Relaxed structures from a DFT study of Ti on Mo's site beside a vacancy of Te in free-standing monolayer 2H-MoTe2

They can include metastable forms and reference structures, such as a clean host or a free molecule. Learned potentials proposed many of the starting structures, and made any amorphous part.

A slab (Mo35Te71Ti), relaxed in HSE06:
107
Lattice="21.0747 0 0 -10.5374 18.2512 0 0 0 20" pbc="T T F"
Te 3.496 2.025 8.15
Te 7.029 2.027 8.129
Te 14.045 2.027 8.128
Te 17.58 2.025 8.149
Te -1.749 5.024 8.126
Te 1.75 5.024 8.126
Te 8.781 5.076 8.114
Te 12.294 5.076 8.114
Te -3.51 8.108 8.111
Te 3.51 8.108 8.112
Te 7.027 8.119 8.111
Te 10.537 8.124 8.138
Te 14.048 8.119 8.11
Te -1.751 11.138 8.118
Te 1.751 11.138 8.118
Te -5.262 11.152 8.148
Te 5.262 11.152 8.149
Te 8.784 11.173 8.118
Te 12.291 11.174 8.118
Te -7.004 14.194 8.119
Te -3.508 14.195 8.128
Te 3.508 14.195 8.128
Te 7.004 14.193 8.12
Te -1.758 17.235 8.125
Te 1.758 17.235 8.125
Te 10.537 2.027 8.152
Te 5.257 5.066 8.18
Te 15.818 5.065 8.18
Te 0 8.042 8.2
Te 0 14.188 8.154
Te 10.538 14.264 8.24
Te -8.778 17.266 8.163
Te -5.296 17.258 8.218
Te 5.296 17.258 8.218
Te 8.778 17.266 8.163
Mo 7.069 0.022 9.935
Mo 14.006 0.022 9.935
Mo 5.274 2.998 9.939
Mo 15.8 2.997 9.939
Mo 8.764 3.063 9.918
Mo 12.31 3.063 9.917
Mo -3.453 6.114 9.925
Mo 3.454 6.113 9.925
Mo 7.052 6.109 9.913
Mo 10.537 6.074 9.908
Mo 14.023 6.109 9.912
Mo -1.793 9.125 9.921
Mo 1.793 9.125 9.921
Mo 5.266 9.095 9.911
Mo 8.761 9.147 9.908
Mo 12.314 9.147 9.908
Mo 15.809 9.095 9.911
Mo 0 12.13 9.918
Mo 10.537 12.144 9.925
Mo -3.48 12.169 9.917
Mo 3.48 12.169 9.918
Mo 7.033 12.175 9.92
Mo 14.043 12.176 9.919
Mo -5.261 15.159 9.939
Mo -1.77 15.217 9.923
Mo 1.77 15.216 9.923
Mo 5.261 15.159 9.939
Mo 0 18.224 9.921
Mo 3.477 0.08 9.997
Mo 17.597 0.079 9.997
Mo 1.909 3.137 10.014
Mo 19.166 3.137 10.014
Mo 0 5.936 9.953
Mo -8.656 15.23 9.963
Mo 8.656 15.23 9.963
Ti 10.537 17.825 10.107
Te 0 1.948 11.351
Te 7.052 2.037 11.732
Te 10.537 2.031 11.683
Te 14.022 2.037 11.732
Te 5.273 5.084 11.671
Te 8.787 5.084 11.709
Te 12.288 5.084 11.708
Te 15.802 5.084 11.67
Te -3.521 8.124 11.726
Te 0 8.073 11.661
Te 3.521 8.124 11.726
Te 7.031 8.121 11.708
Te 10.537 8.123 11.675
Te 14.044 8.122 11.708
Te -5.259 11.143 11.681
Te -1.751 11.141 11.718
Te 1.751 11.141 11.718
Te 5.259 11.143 11.681
Te 8.78 11.157 11.715
Te 12.295 11.157 11.714
Te -3.493 14.18 11.724
Te 0 14.182 11.688
Te 3.493 14.18 11.724
Te 10.538 14.223 11.658
Te -5.245 17.234 11.694
Te -1.744 17.23 11.726
Te 1.744 17.23 11.726
Te 5.244 17.234 11.694
Te 3.572 2.048 11.809
Te 17.502 2.048 11.808
Te -1.796 5.091 11.803
Te 1.796 5.091 11.803
Te -6.978 14.152 11.759
Te 6.979 14.152 11.758
Te -8.681 17.154 11.89
Te 8.68 17.155 11.89

A slab (Mo35Te71Ti, net moment 4 μB), relaxed in HSE06:
107
Lattice="21.0747 0 0 -10.5374 18.2512 0 0 0 20" pbc="T T F"
Te 13.931 1.929 8.131
Te 1.778 5.206 8.115
Te -3.488 8.26 8.13
Te 8.682 17.158 8.13
Te 17.475 1.841 8.211
Te 3.507 2.039 8.155
Te 7.023 2.038 8.198
Te 10.509 2.021 8.228
Te 12.365 5.044 8.221
Te 8.81 5.076 8.211
Te -1.635 5.24 8.199
Te 7.051 8.115 8.208
Te 10.577 8.092 8.226
Te 14.108 8.068 8.221
Te 0.015 8.245 8.202
Te 3.539 8.169 8.205
Te 8.792 11.136 8.213
Te 12.304 11.134 8.213
Te -5.28 11.182 8.223
Te -1.761 11.231 8.204
Te 1.756 11.196 8.201
Te 5.271 11.151 8.21
Te 6.991 14.149 8.211
Te -7.048 14.205 8.205
Te -3.545 14.226 8.206
Te -0.037 14.213 8.21
Te 3.474 14.168 8.204
Te 10.526 14.187 8.231
Te -1.793 17.243 8.201
Te 1.684 17.197 8.204
Te 5.144 17.151 8.179
Te -8.801 17.264 8.19
Te -5.291 17.259 8.229
Te 16.011 4.951 8.326
Te 5.274 5.079 8.252
Mo 3.494 0.047 10.001
Mo 7.021 0.024 10.001
Te -0.419 2.272 10.01
Mo 15.615 2.748 10.003
Mo 5.271 3.005 10.001
Mo 12.303 3.009 10.002
Mo 8.76 3.053 10.002
Mo 2.049 3.342 9.998
Mo 18.076 3.762 10.005
Mo 14.138 6.037 10.003
Mo 7.065 6.1 10.001
Mo 10.59 6.052 10.002
Mo 3.497 6.163 10.001
Mo 0.137 6.255 10.001
Mo -3.345 6.393 10.003
Mo -5.232 9.136 10.002
Mo 5.295 9.137 10.001
Mo 8.805 9.113 10.002
Mo 12.348 9.102 10.002
Mo -1.773 9.222 10.002
Mo 1.782 9.195 10.001
Mo 7.02 12.136 10.002
Mo 10.546 12.141 10.002
Mo -3.519 12.212 10.002
Mo -0.003 12.2 10.002
Mo 3.503 12.164 10.002
Mo 14.037 12.181 10.002
Mo -5.298 15.221 10.001
Mo -1.793 15.229 10.002
Mo 1.722 15.188 10.002
Mo 5.214 15.156 10.002
Mo 8.73 15.152 10.003
Mo 12.291 15.207 10.002
Ti 10.381 17.92 10.004
Mo 6.874 18.044 10.004
Mo -0.045 18.226 10.002
Mo 3.414 18.212 10.003
Te 16.01 4.952 11.681
Te 5.273 5.079 11.75
Te 17.473 1.841 11.798
Te 3.505 2.039 11.844
Te 7.022 2.038 11.805
Te 10.509 2.021 11.776
Te 12.364 5.044 11.784
Te 8.809 5.076 11.793
Te -1.635 5.243 11.808
Te 7.051 8.114 11.795
Te 10.577 8.092 11.778
Te 14.108 8.068 11.783
Te 0.016 8.245 11.801
Te 3.539 8.168 11.797
Te 8.792 11.136 11.791
Te 12.304 11.134 11.791
Te -5.28 11.182 11.78
Te -1.761 11.231 11.8
Te 1.756 11.196 11.802
Te 5.27 11.151 11.794
Te 6.991 14.148 11.794
Te -7.047 14.204 11.798
Te -3.545 14.226 11.797
Te -0.037 14.212 11.794
Te 3.474 14.167 11.8
Te 10.526 14.186 11.774
Te 5.144 17.15 11.826
Te -1.794 17.243 11.802
Te 1.683 17.197 11.8
Te -8.8 17.262 11.815
Te -5.291 17.26 11.774
Te 13.93 1.929 11.874
Te 1.777 5.203 11.885
Te -3.488 8.261 11.875
Te 8.682 17.156 11.877

A slab (Mo35Te71Ti, charge -1, net moment 1 μB), relaxed in r2SCAN+rVV10:
107
Lattice="21.2375 0 0 -10.6187 18.3922 0 0 0 20" pbc="T T F"
Te 3.593 2.015 8.105
Te 17.641 2.014 8.105
Te -1.775 5.128 8.103
Te 1.772 5.127 8.104
Te -8.774 17.381 8.096
Te 8.771 17.379 8.096
Te 7.117 2.038 8.176
Te 10.617 2.043 8.248
Te 14.117 2.038 8.176
Te 8.847 5.121 8.192
Te 12.387 5.121 8.192
Te -3.543 8.204 8.167
Te 3.54 8.203 8.168
Te 7.078 8.184 8.192
Te 10.617 8.193 8.246
Te 14.156 8.184 8.192
Te -5.301 11.242 8.248
Te -1.762 11.238 8.185
Te 1.759 11.237 8.185
Te 5.298 11.241 8.248
Te 8.848 11.265 8.192
Te 12.386 11.265 8.192
Te -7.032 14.286 8.153
Te -3.519 14.297 8.188
Te -0.002 14.296 8.239
Te 3.516 14.297 8.188
Te 7.029 14.285 8.153
Te -1.756 17.358 8.184
Te 1.753 17.358 8.184
Te 5.273 5.099 8.311
Te 15.961 5.099 8.311
Te -0.001 8.128 8.305
Te 10.617 14.397 8.329
Te -5.289 17.374 8.284
Te 5.286 17.373 8.284
Mo 7.169 0.032 10.003
Mo 14.066 0.032 10.003
Mo 3.502 0.089 10.001
Mo 17.732 0.087 10
Te -0.002 1.96 9.997
Mo 5.334 2.928 10.003
Mo 15.9 2.928 10.003
Mo 8.82 3.094 10.004
Mo 12.415 3.094 10.004
Mo 2.203 3.301 10.004
Mo 19.03 3.303 10.004
Mo -0.001 5.948 10.003
Mo 10.617 6.105 10.003
Mo -3.412 6.226 10.003
Mo 3.409 6.225 10.003
Mo 7.124 6.168 10.003
Mo 14.11 6.168 10.003
Mo -1.84 9.23 10.003
Mo 1.837 9.23 10.003
Mo 5.299 9.156 10.003
Mo 8.81 9.236 10.003
Mo 12.424 9.236 10.003
Mo 15.935 9.156 10.003
Mo -0.001 12.218 10.004
Mo 10.617 12.239 10.001
Mo -7.1 12.295 10.002
Mo -3.486 12.279 10.003
Mo 3.483 12.278 10.003
Mo 7.097 12.294 10.002
Mo -5.292 15.245 10.002
Mo 5.289 15.244 10.002
Mo -1.791 15.34 10.004
Mo 1.788 15.34 10.004
Mo -8.652 15.381 10
Mo 8.65 15.38 10
Ti 10.618 17.681 9.998
Mo -0.001 18.34 10.004
Te 5.274 5.099 11.695
Te 15.961 5.099 11.695
Te -0.001 8.128 11.702
Te 10.617 14.397 11.671
Te -5.291 17.373 11.72
Te 5.288 17.373 11.72
Te 7.117 2.038 11.831
Te 10.617 2.043 11.76
Te 14.118 2.038 11.831
Te 8.847 5.121 11.815
Te 12.387 5.121 11.815
Te -3.544 8.204 11.839
Te 3.541 8.203 11.839
Te 7.079 8.184 11.814
Te 10.617 8.194 11.759
Te 14.156 8.184 11.814
Te -5.303 11.242 11.758
Te -1.763 11.237 11.822
Te 1.76 11.237 11.822
Te 5.299 11.242 11.758
Te 8.849 11.266 11.812
Te 12.385 11.266 11.811
Te -7.034 14.287 11.85
Te -3.52 14.297 11.818
Te -0.002 14.296 11.77
Te 3.517 14.297 11.818
Te 7.031 14.287 11.85
Te -1.756 17.359 11.824
Te 1.754 17.359 11.824
Te 3.593 2.013 11.9
Te 17.642 2.012 11.899
Te -1.775 5.128 11.904
Te 1.772 5.127 11.903
Te -8.776 17.382 11.903
Te 8.773 17.382 11.903

A slab (Mo35Te71Ti, charge -1, net moment 1 μB), relaxed in r2SCAN+rVV10:
107
Lattice="21.2375 0 0 -10.6187 18.3922 0 0 0 20" pbc="T T F"
Te 8.841 5.113 8.135
Te 12.398 5.113 8.136
Te -3.524 8.16 8.148
Te 3.525 8.16 8.147
Te 7.072 8.181 8.134
Te 10.619 8.187 8.142
Te 14.166 8.181 8.134
Te -1.764 11.229 8.147
Te 1.765 11.229 8.147
Te 8.848 11.262 8.141
Te 12.39 11.262 8.141
Te -7.073 14.32 8.148
Te 7.074 14.32 8.148
Te -1.777 17.375 8.147
Te 1.778 17.375 8.147
Te 7.054 2.046 8.153
Te 10.619 2.046 8.153
Te 14.185 2.046 8.153
Te 3.445 2.054 8.207
Te 17.795 2.053 8.208
Te -1.725 5.043 8.182
Te 1.726 5.042 8.182
Te 5.281 5.103 8.174
Te 15.958 5.103 8.175
Te 0 8.118 8.204
Te -5.3 11.243 8.153
Te 5.301 11.243 8.152
Te -3.542 14.314 8.152
Te 0 14.304 8.159
Te 3.543 14.313 8.152
Te 10.619 14.362 8.209
Te -8.872 17.426 8.205
Te -5.346 17.399 8.203
Te 5.347 17.399 8.204
Te 8.873 17.425 8.206
Mo 8.836 3.076 9.935
Mo 12.403 3.076 9.935
Mo 7.08 6.145 9.934
Mo 10.619 6.132 9.927
Mo 14.158 6.145 9.934
Mo -5.3 9.185 9.936
Mo 5.301 9.185 9.935
Mo 8.839 9.21 9.929
Mo 12.4 9.21 9.929
Mo 0 12.249 9.944
Mo -7.072 12.27 9.941
Mo -3.522 12.264 9.942
Mo 3.523 12.264 9.942
Mo 7.072 12.27 9.941
Mo 10.619 12.261 9.944
Mo -1.773 15.334 9.945
Mo 1.774 15.334 9.945
Mo 0.001 18.384 9.94
Mo 7.095 0.012 9.954
Mo 14.144 0.011 9.954
Mo 3.523 0.052 10.015
Mo 17.715 0.052 10.015
Mo 5.292 3.053 9.963
Mo 15.947 3.053 9.964
Mo -3.495 6.139 9.96
Mo 0 6.051 10.005
Mo 3.497 6.138 9.959
Mo -1.783 9.196 9.953
Mo 1.784 9.195 9.952
Mo -8.783 15.335 9.979
Mo -5.308 15.312 9.958
Mo 5.309 15.312 9.959
Mo 8.783 15.334 9.979
Mo -1.778 3.123 10.07
Mo 1.778 3.122 10.069
Ti 10.619 18.252 10.107
Te 0.001 2.02 11.741
Te 7.086 2.054 11.746
Te 10.619 2.052 11.717
Te 14.153 2.054 11.746
Te 5.307 5.12 11.725
Te 8.849 5.12 11.725
Te 12.389 5.12 11.725
Te 15.931 5.12 11.725
Te -3.544 8.182 11.75
Te 0 8.168 11.735
Te 3.545 8.182 11.749
Te 7.081 8.183 11.728
Te 10.619 8.184 11.712
Te 14.158 8.183 11.729
Te -5.302 11.236 11.724
Te -1.767 11.24 11.745
Te 1.768 11.239 11.744
Te 5.302 11.236 11.724
Te 8.847 11.247 11.731
Te 12.392 11.247 11.732
Te -3.529 14.302 11.744
Te 0 14.304 11.73
Te 3.53 14.302 11.744
Te 10.619 14.323 11.72
Te -5.295 17.373 11.747
Te -1.763 17.373 11.744
Te 1.764 17.373 11.744
Te 5.296 17.373 11.747
Te 3.555 2.071 11.817
Te 17.684 2.071 11.818
Te -1.792 5.124 11.837
Te 1.794 5.123 11.835
Te -7.053 14.284 11.768
Te 7.054 14.284 11.768
Te -8.803 17.322 11.866
Te 8.804 17.322 11.866

A slab (Mo35Te71Ti, charge -1, net moment 1 μB), relaxed in r2SCAN+rVV10:
107
Lattice="21.2375 0 0 -10.6187 18.3922 0 0 0 20" pbc="T T F"
Te 14.035 1.94 8.124
Te 1.838 5.2 8.131
Te -3.498 8.3 8.122
Te -8.856 17.389 8.124
Te 17.59 1.84 8.187
Te 10.586 2.03 8.224
Te 3.492 2.099 8.19
Te 7.076 2.052 8.183
Te 5.344 5.116 8.249
Te 8.892 5.112 8.201
Te 12.468 5.079 8.212
Te -1.624 5.233 8.204
Te 14.229 8.126 8.212
Te 3.575 8.217 8.205
Te 7.119 8.18 8.197
Te 10.669 8.16 8.226
Te 0.037 8.265 8.208
Te 5.318 11.234 8.211
Te 8.871 11.235 8.204
Te 12.411 11.225 8.2
Te -5.304 11.26 8.225
Te -1.76 11.297 8.197
Te 1.775 11.27 8.186
Te -7.077 14.309 8.185
Te -3.561 14.33 8.192
Te -0.034 14.313 8.206
Te 3.501 14.269 8.194
Te 7.046 14.263 8.189
Te 1.698 17.323 8.195
Te 5.188 17.272 8.178
Te 8.779 17.32 8.152
Te -1.81 17.37 8.191
Te 16.136 4.987 8.315
Te 10.627 14.327 8.263
Te -5.36 17.413 8.256
Mo 7.091 0.036 10
Mo 3.445 0.09 10
Te -0.489 2.315 9.999
Mo 15.731 2.77 10
Mo 5.324 3.02 10
Mo 12.396 3.027 10
Mo 8.822 3.076 10
Mo 1.899 3.295 10
Mo 18.208 3.764 10
Mo 10.683 6.094 10
Mo 14.255 6.078 10
Mo 0.192 6.239 10
Mo 3.547 6.185 10
Mo 7.149 6.154 10
Mo -3.357 6.415 10
Mo -5.256 9.188 10
Mo 5.352 9.195 10
Mo 8.877 9.195 10
Mo 12.462 9.18 10
Mo -1.779 9.27 10
Mo 1.805 9.269 10
Mo 7.087 12.246 10
Mo 10.644 12.227 10
Mo -7.087 12.28 10
Mo -3.523 12.304 10
Mo 0.011 12.279 10
Mo 3.524 12.254 10
Mo -5.329 15.311 10
Mo -1.807 15.342 10
Mo 1.74 15.301 10
Mo 5.257 15.257 10
Mo 8.757 15.296 10
Mo -8.775 15.366 10
Ti 10.601 18.054 9.999
Mo 6.933 18.188 10
Mo 3.44 18.346 10
Mo -0.045 18.354 10
Te 16.136 4.987 11.685
Te 10.627 14.327 11.737
Te -5.36 17.414 11.743
Te 17.591 1.84 11.813
Te 10.586 2.03 11.776
Te 3.492 2.099 11.809
Te 7.075 2.052 11.816
Te 5.344 5.116 11.75
Te 8.892 5.112 11.799
Te 12.468 5.079 11.789
Te -1.624 5.232 11.796
Te 14.229 8.126 11.789
Te 3.575 8.217 11.794
Te 7.119 8.18 11.803
Te 10.669 8.16 11.774
Te 0.037 8.265 11.792
Te 5.318 11.234 11.789
Te 8.871 11.235 11.797
Te 12.411 11.225 11.8
Te -5.304 11.26 11.775
Te -1.76 11.297 11.803
Te 1.775 11.27 11.814
Te -7.077 14.309 11.815
Te -3.561 14.33 11.808
Te -0.034 14.312 11.794
Te 3.501 14.269 11.806
Te 7.046 14.263 11.811
Te 1.698 17.323 11.805
Te 5.188 17.272 11.822
Te 8.779 17.32 11.848
Te -1.81 17.37 11.81
Te 14.035 1.94 11.877
Te 1.838 5.199 11.868
Te -3.498 8.299 11.878
Te -8.856 17.39 11.875

A slab (Mo35Te71Ti, charge -1, net moment 3 μB), relaxed in r2SCAN+rVV10:
107
Lattice="21.2375 0 0 -10.6187 18.3922 0 0 0 20" pbc="T T F"
Te 14.05 1.943 8.12
Te 3.509 2.071 8.146
Te 1.806 5.214 8.1
Te -3.5 8.308 8.118
Te 8.767 17.295 8.13
Te 17.626 1.846 8.186
Te 10.592 2.032 8.213
Te 7.065 2.056 8.199
Te 5.326 5.116 8.225
Te 8.884 5.111 8.201
Te 12.471 5.078 8.21
Te -1.617 5.25 8.192
Te 14.23 8.124 8.208
Te 3.567 8.21 8.21
Te 7.112 8.175 8.199
Te 10.668 8.155 8.214
Te 0.026 8.288 8.194
Te 5.314 11.232 8.197
Te 8.868 11.227 8.202
Te 12.411 11.221 8.199
Te -5.307 11.263 8.214
Te -1.763 11.31 8.192
Te 1.774 11.276 8.186
Te -7.086 14.312 8.185
Te -3.563 14.335 8.194
Te -0.032 14.32 8.195
Te 3.503 14.273 8.191
Te 7.046 14.256 8.19
Te 10.622 14.312 8.236
Te 1.702 17.329 8.192
Te 5.197 17.279 8.173
Te -8.866 17.402 8.161
Te -5.349 17.401 8.232
Te -1.809 17.376 8.189
Te 16.15 4.985 8.311
Mo 7.075 0.019 9.998
Mo 3.502 0.087 9.999
Te -0.402 2.276 9.991
Mo 15.756 2.77 9.994
Mo 12.402 3.023 9.995
Mo 5.294 3.05 9.999
Mo 8.836 3.073 9.997
Mo 2.044 3.353 10.002
Mo 18.234 3.774 9.994
Mo 7.121 6.14 9.997
Mo 10.68 6.099 9.995
Mo 14.266 6.075 9.994
Mo 3.542 6.165 9.999
Mo 0.183 6.277 9.997
Mo -3.351 6.422 9.994
Mo -5.257 9.197 9.995
Mo 5.344 9.206 9.997
Mo 8.882 9.184 9.996
Mo 12.456 9.171 9.995
Mo -1.779 9.284 9.995
Mo 1.789 9.268 9.997
Mo 7.076 12.233 9.995
Mo 10.64 12.232 9.995
Mo -7.081 12.277 9.996
Mo -3.532 12.304 9.995
Mo 0.008 12.293 9.995
Mo 3.533 12.253 9.995
Mo -8.806 15.341 9.996
Mo -5.334 15.325 9.997
Mo -1.798 15.346 9.996
Mo 1.737 15.302 9.995
Mo 5.258 15.266 9.994
Mo 8.777 15.274 9.995
Ti 10.522 18.063 9.996
Mo 6.952 18.189 9.994
Mo 3.449 18.349 9.994
Mo -0.043 18.366 9.995
Te 16.148 4.985 11.678
Te 17.626 1.846 11.802
Te 10.594 2.032 11.778
Te 7.067 2.056 11.797
Te 5.328 5.118 11.772
Te 8.886 5.111 11.791
Te 12.472 5.078 11.779
Te -1.618 5.249 11.798
Te 14.231 8.124 11.781
Te 3.567 8.213 11.785
Te 7.112 8.176 11.794
Te 10.669 8.155 11.776
Te 0.025 8.289 11.798
Te 5.314 11.233 11.794
Te 8.868 11.227 11.789
Te 12.411 11.221 11.791
Te -5.307 11.262 11.777
Te -1.763 11.31 11.798
Te 1.774 11.277 11.805
Te -7.087 14.311 11.808
Te -3.563 14.334 11.798
Te -0.031 14.32 11.795
Te 3.504 14.274 11.798
Te 7.045 14.257 11.8
Te 10.621 14.312 11.755
Te 1.703 17.329 11.797
Te 5.197 17.28 11.815
Te -8.868 17.401 11.834
Te -5.348 17.4 11.764
Te -1.807 17.375 11.804
Te 14.051 1.943 11.868
Te 3.511 2.069 11.855
Te 1.805 5.218 11.9
Te -3.5 8.307 11.871
Te 8.766 17.295 11.86

A slab (Mo35Te71Ti, charge -1, net moment 5 μB), relaxed in r2SCAN+rVV10:
107
Lattice="21.2375 0 0 -10.6187 18.3922 0 0 0 20" pbc="T T F"
Te 14.065 1.948 8.126
Te 3.598 2.007 8.101
Te -3.522 8.34 8.128
Te 0.002 8.351 8.14
Te 8.772 17.299 8.136
Te 17.645 1.864 8.205
Te 7.109 2.041 8.19
Te 10.614 2.034 8.217
Te 5.296 5.089 8.242
Te 8.874 5.105 8.206
Te 12.463 5.081 8.216
Te 1.716 5.172 8.198
Te -1.664 5.301 8.19
Te 10.652 8.149 8.22
Te 14.216 8.132 8.218
Te 3.536 8.196 8.207
Te 7.086 8.159 8.211
Te 5.306 11.222 8.201
Te 8.856 11.215 8.209
Te 12.398 11.218 8.209
Te -5.319 11.278 8.212
Te -1.775 11.33 8.202
Te 1.774 11.283 8.203
Te -7.089 14.308 8.196
Te -3.555 14.338 8.197
Te -0.022 14.326 8.198
Te 3.512 14.278 8.197
Te 7.05 14.253 8.206
Te 10.613 14.297 8.229
Te 1.72 17.333 8.201
Te 5.208 17.287 8.175
Te -8.853 17.387 8.187
Te -5.309 17.376 8.223
Te -1.784 17.373 8.195
Te 16.132 4.997 8.318
Mo 3.546 0.034 10.001
Mo 7.098 0.015 10.001
Te -0.377 2.303 10
Mo 15.759 2.779 10.003
Mo 5.338 2.992 10.001
Mo 12.413 3.026 10.003
Mo 8.855 3.065 10.002
Mo 2.165 3.189 9.999
Mo 18.223 3.811 10.004
Mo 7.103 6.118 10.001
Mo 10.667 6.094 10.002
Mo 14.249 6.079 10.003
Mo 3.517 6.174 10.001
Mo 0.046 6.439 10.002
Mo -3.396 6.455 10.002
Mo -5.278 9.228 10.002
Mo 5.311 9.196 10.002
Mo 8.864 9.173 10.002
Mo 12.436 9.169 10.002
Mo -1.779 9.305 10.002
Mo 1.765 9.259 10.002
Mo 7.068 12.22 10.002
Mo 10.625 12.231 10.002
Mo -7.088 12.275 10.002
Mo -3.549 12.317 10.002
Mo 0.002 12.309 10.002
Mo 3.543 12.261 10.002
Mo -8.828 15.32 10.002
Mo -5.321 15.324 10.002
Mo -1.786 15.345 10.002
Mo 1.746 15.305 10.002
Mo 5.264 15.276 10.003
Mo 8.798 15.27 10.003
Ti 10.501 18.093 10.003
Mo 6.952 18.191 10.004
Mo -0.024 18.37 10.002
Mo 3.468 18.355 10.003
Te 16.131 4.997 11.689
Te 17.643 1.863 11.803
Te 7.108 2.041 11.812
Te 10.613 2.034 11.788
Te 5.295 5.089 11.76
Te 8.874 5.105 11.798
Te 12.462 5.081 11.789
Te 1.717 5.171 11.803
Te -1.663 5.302 11.816
Te 10.652 8.149 11.784
Te 14.216 8.132 11.787
Te 3.536 8.195 11.796
Te 7.085 8.158 11.792
Te 5.306 11.221 11.803
Te 8.856 11.214 11.796
Te 12.398 11.218 11.796
Te -5.319 11.278 11.793
Te -1.775 11.33 11.802
Te 1.774 11.282 11.801
Te -7.089 14.309 11.808
Te -3.555 14.338 11.807
Te -0.022 14.326 11.807
Te 3.512 14.278 11.807
Te 7.05 14.252 11.799
Te 10.614 14.297 11.776
Te 1.72 17.332 11.804
Te 5.207 17.286 11.831
Te -8.852 17.388 11.817
Te -5.309 17.376 11.78
Te -1.785 17.373 11.809
Te 14.064 1.949 11.88
Te 3.597 2.008 11.899
Te -3.521 8.34 11.877
Te 0.003 8.351 11.864
Te 8.773 17.298 11.87

A slab (Mo35Te71Ti, charge -1, net moment 1 μB), relaxed in HSE06:
107
Lattice="21.0747 0 0 -10.5374 18.2512 0 0 0 20" pbc="T T F"
Te 8.773 5.072 8.141
Te 12.302 5.071 8.142
Te 7.019 8.115 8.14
Te 14.056 8.115 8.141
Te 8.781 11.171 8.147
Te 12.294 11.172 8.148
Te 3.43 2.034 8.21
Te 7.002 2.027 8.157
Te 10.537 2.028 8.159
Te 14.073 2.027 8.157
Te 17.645 2.034 8.21
Te -1.716 5.01 8.179
Te 1.717 5.01 8.179
Te 5.24 5.063 8.184
Te 15.835 5.063 8.184
Te -3.498 8.097 8.153
Te 0 8.055 8.212
Te 3.498 8.097 8.153
Te 10.537 8.12 8.15
Te -1.751 11.141 8.151
Te 1.751 11.141 8.151
Te -5.261 11.153 8.161
Te 5.261 11.152 8.161
Te -7.019 14.206 8.152
Te -3.515 14.199 8.156
Te 0 14.191 8.164
Te 3.515 14.199 8.156
Te 7.019 14.206 8.152
Te 10.538 14.248 8.221
Te -1.762 17.238 8.15
Te 1.763 17.238 8.15
Te -8.802 17.283 8.207
Te -5.3 17.258 8.204
Te 5.3 17.258 8.204
Te 8.802 17.283 8.207
Mo 12.307 3.05 9.933
Mo 8.768 3.05 9.933
Mo 7.028 6.096 9.934
Mo 10.537 6.08 9.926
Mo 14.047 6.096 9.934
Mo -5.261 9.11 9.935
Mo 5.262 9.109 9.935
Mo 8.769 9.136 9.929
Mo 12.305 9.136 9.929
Mo -7.02 12.173 9.94
Mo -3.494 12.167 9.94
Mo 0 12.15 9.942
Mo 3.494 12.167 9.94
Mo 7.02 12.172 9.94
Mo 10.537 12.16 9.944
Mo -1.76 15.214 9.941
Mo 1.761 15.213 9.941
Mo 0 18.238 9.937
Mo 3.505 0.045 10.008
Mo 7.043 0.007 9.951
Mo 14.032 0.007 9.951
Mo 17.57 0.044 10.008
Mo 5.256 3.026 9.961
Mo 15.819 3.025 9.962
Mo 0 5.998 10
Mo -3.465 6.092 9.959
Mo 3.465 6.092 9.959
Mo -1.773 9.126 9.951
Mo 1.773 9.125 9.951
Mo -8.71 15.214 9.978
Mo -5.266 15.189 9.956
Mo 5.266 15.189 9.956
Mo 8.711 15.213 9.978
Mo -1.772 3.107 10.061
Mo 1.773 3.106 10.061
Ti 10.538 18.091 10.11
Te 0 2.003 11.738
Te 7.033 2.033 11.737
Te 10.537 2.032 11.707
Te 14.041 2.033 11.738
Te 5.266 5.078 11.715
Te 8.781 5.076 11.718
Te 12.293 5.076 11.717
Te 15.809 5.078 11.714
Te -3.517 8.118 11.742
Te 0 8.102 11.721
Te 3.517 8.118 11.742
Te 7.027 8.117 11.722
Te 10.537 8.117 11.703
Te 14.048 8.117 11.722
Te -5.261 11.147 11.714
Te 5.261 11.147 11.714
Te -1.753 11.152 11.737
Te 1.754 11.152 11.736
Te 8.778 11.156 11.726
Te 12.297 11.156 11.725
Te -3.501 14.189 11.734
Te 0 14.191 11.719
Te 3.501 14.189 11.734
Te 10.538 14.212 11.708
Te -5.251 17.235 11.736
Te -1.748 17.236 11.735
Te 1.748 17.236 11.735
Te 5.251 17.235 11.737
Te 3.53 2.05 11.804
Te 17.545 2.049 11.804
Te -1.777 5.081 11.83
Te 1.778 5.08 11.829
Te -6.996 14.171 11.761
Te 6.997 14.171 11.761
Te -8.729 17.186 11.86
Te 8.729 17.185 11.859
